DD-r2SCAN predicts that the nitrogen–nitrogen complex (NO–NO) in monoclinic gallium sesquioxide (lowest formation energy configuration for each q) (remark: not checked against measurements) has an algebraically smallest eigenvalue of P_ij, the elastic dipole tensor, in the 0 charge state (positive if the crystal expands) of -8.5 eV, a median of the three elastic dipole tensor eigenvalues for the defect with charge 0 (positive when the crystal tends to expand) of 6.6 eV and a largest principal value of the elastic dipole tensor in charge state 0 (positive for lattice expansion) of 8.6 eV.
r2SCAN with a full core hole predicts that an O atom (neighbours Ga at 1.87 Å (which has 5 O), Ga at 1.90 Å (4 O), Zn at 1.98 Å (4 O); 3.96 Å from the defect) at an O vacancy (charge +2; the missing O was bonded to 1 In, 1 Ga and 1 Zn; nearest metals In at 2.2 Å, Ga at 2.5 Å, Zn at 2.7 Å, Zn at 3.0 Å and Ga at 3.8 Å) in amorphous In-Ga-Zn-O (In:Ga:Zn = 1:3:2) (remark: such values missed their lab check; a learned potential made the glass; includes a lasting rearrangement of the glass) has a change in oxygen K-edge X-ray absorption onset energy from that of the same atom without the defect of 0.45 eV and an O K-edge absorption centroid shift relative to the same atom without the defect of -0.02 eV.
HSE06 on r2SCAN geometries gives an In atom (bonded to 6 O at 2.12 to 2.36 Å) in amorphous InGaZnO4 of low density (5.24 g/cm³) (defect-free, quenched sample 2) (remark: such values missed their lab check, which had only other elements; a learned potential made the glass) a ¹¹⁵In nuclear quadrupole coupling constant (C_Q) of 105 MHz.
HSE06 gives fluorine on the oxygen site (FO) in sapphire (aluminum(III) oxide) (charge 0, spin 1/2, about C2 symmetry, nucleus: O with 4 Al at 1.87 to 1.99 Å, 1.89 Å from the atom with the most spin, mean of 2 alike) (remark: this charge is never the stable one) a smallest-magnitude principal value of the ¹⁷O hyperfine tensor of -49.8 MHz, a ¹⁷O A-tensor eigenvalue of intermediate magnitude of -49.9 MHz, a ¹⁷O principal hyperfine coupling constant (largest in magnitude) of -57.2 MHz and an A_iso^core(¹⁷O) of 0.79 MHz.
LAK on r2SCAN geometries predicts that an O atom (bonded to 2 In and 1 Ga; to 3 In and 1 Ga without the defect; 3.75 Å from the defect) at interstitial H (charge +1; as a hydroxyl; nearest metals Ga at 2.3 Å, Zn at 2.4 Å, Ga at 2.5 Å, Ga at 2.9 Å and In at 3.3 Å) in amorphous In-Ga-Zn-O (In:Ga:Zn = 2:1:2) (remark: such values missed their lab check; a learned potential made the glass; includes a lasting rearrangement of the glass) has a ¹⁷O C_Q of 2.94 MHz.
rev-vdW-DF2 predicts that the reaction CH3C(O)CHC(CH2)O* → CH2C(O)CHC(CH2)O* + H* on Rh(111) (remark: this method missed its lab check) has a forward activation barrier from the adsorbed reactant of 0.26 eV.
HSE06 predicts that a phosphorus vacancy defect (VP) in InP (indium monophosphide) (charge +2, spin 1/2, about C3v symmetry, nucleus: In with 4 P at 2.55 to 2.59 Å, 3.99 Å from the atom with the most spin, mean of 3 alike) (remark: this charge is never the stable one; the isotropic part lacks core polarization) has an isotropic hyperfine coupling constant a_iso for ¹¹⁵In of 18.1 MHz and a b(¹¹⁵In) (A∥ = a + 2b) of 2.01 MHz.
PBE0-D3(BJ)//ωB97X-D3(BJ) predicts that the process CrCl4(g) + e⁻ → CrCl3(g) + Cl⁺(g) + 2e⁻ (remark: not checked against measurements) has a 0 K thermochemical threshold energy of 15.38 eV.
rev-vdW-DF2 predicts that Cp adsorbed on Mo(110) precovered with 10.7 O per nm² (cell cross-section 1.12 nm^2) (remark: this method missed its lab check on clean surfaces; the layer has a lower arrangement that the search missed) has a formation energy relative to CH4(g) and H2(g) of 4.13 eV and a change in adsorption energy relative to the clean surface (positive = weaker binding) of 0.63 eV.
r²SCAN gives Al- and F-doped o-ZrO2 (Pca2₁), Al on 6.25% of cation sites and F on 3.12% of anion sites (0 GPa, Zr30Al2O62F2 quasirandom supercell, single configuration, single domain, 1-axis on the long axis, 3-axis on the polarization vector as defined from cubic fluorite) (remark: not checked against measurements) a second-order elastic constant C44 of 74 GPa, a second-order elastic constant C55 of 61 GPa and a second-order elastic constant C66 of 100 GPa.
rev-vdW-DF2 on r2SCAN+rVV10 geometries gives the reaction Si-CH3 + H2O → Si-OH + CH4 of one molecule with one Si-CH3 bond in a-SiCN:H with 39 at.% H (modeled as Si36N22C28H54) (attack on Si bonded to 2 N and 2 C, cleaving one 1.87 Å bond to C that carries 3 H and 1 Si, at 109°, 110° and 114° to that bond, site chosen for low TS energy) (remark: barely checked against measurements; the glass is a bond-switching model; probably about 0.2 eV too low, to judge by coupled cluster on molecules) a barrier height ΔE‡ relative to the infinitely separated molecule and glass of 1.30 eV and a ΔE‡ relative to the molecule's lowest minimum beside the bond of 1.82 eV.
r2SCAN+rVV10 predicts that a neutral C atom on P's site in GaP(001) 2×2 surface under H coverage (1 H atom per dimer, A_cell = 1.18 nm²) (remark: this method missed its lab check) has a segregation energy from the ninth atomic layer to the top atomic layer (a covered site) (negative if favourable) of -0.61 eV, a segregation energy from the ninth atomic layer to the top atomic layer (a threefold site next to one anion) (negative if favourable) of -0.10 eV, a segregation energy from the ninth atomic layer to the third atomic layer (negative if favourable) of -0.34 eV, a segregation energy from the ninth atomic layer to the fifth atomic layer (negative if favourable) of -0.01 eV and a segregation energy from the ninth atomic layer to the seventh atomic layer (negative if favourable) of -0.09 eV.